When NiFe2TaO6 (space group P1) is calculated with r²SCAN+U, the largest atomic moment is 3.90 μB, the magnetisation is 0.76 T and the lead of parallel spins over the best other order is -33 meV per magnetic atom.
When NiScRhO5 (space group P21/c) is calculated with r²SCAN+U, the largest atomic moment is 1.45 μB, the magnetisation is 0.10 T and the size of the spin polarisation at Fermi level is 53 %.
We ran r²SCAN+rVV10 on BiSc3F6 (space group Cmcm) (remark: the magnetic order is undecided) and found that its largest atomic moment is 0.19 μB, its magnetisation is 0.00 T, its size of the spin polarisation at Fermi level is 0.00 % and its lead of parallel spins over the best other order is -0.3 meV per magnetic atom.
When MnCrSiO4 (space group Pnma) is calculated with r²SCAN+U, the largest atomic moment is 4.29 μB, the magnetisation is 0.15 T and the lead of parallel spins over the best other order is -26.4 meV per magnetic atom.
We ran r²SCAN+U on VO2 (space group Cmcm) and found that its largest atomic moment is 1.47 μB, its magnetisation is 0.00 T and its lead of parallel spins over the best other order is -9 meV per magnetic atom.
When PtWSe3 (space group Pm) is calculated with r²SCAN+rVV10, the largest atomic moment is 0.35 μB, the magnetisation is 0.00 T, the size of the spin polarisation at Fermi level is 0.00 % and the lead of parallel spins over the best other order is -19 meV per magnetic atom.
When Bi2CrSbS6 (space group P21/m) is calculated with r²SCAN+rVV10, the largest atomic moment is 2.77 μB, the magnetisation is 0.00 T and the lead of parallel spins over the best other order is -3 meV per magnetic atom.
We ran r²SCAN+rVV10 on CoHfS3 (space group P3m1) (remark: the magnetic order is undecided) and found that its largest atomic moment is 2.15 μB, its magnetisation is 0.00 T, its size of the spin polarisation at Fermi level is 5 % and its lead of parallel spins over the best other order is -114 meV per magnetic atom.